First-principles data

Formula, Space group, Functional, Average interlayer distance d [Å]
Sn2TiSe6, C2/m, PBE+D3(BJ), 5.828